First-principles data

zinc-blende ZnS; PET-OMAD-S (machine-learned potential); ΔE relative to P63mc (form 1) -1.04 meV atom⁻¹
3C-SiC (F-43m); PBEsol; ΔE relative to P63mc (form 1) 1.36 meV atom⁻¹